Calculated properties

## YAlO3 in P63cm, (10-10) slab
DFT (r2SCAN) results
surface energy: 1.05 J/m2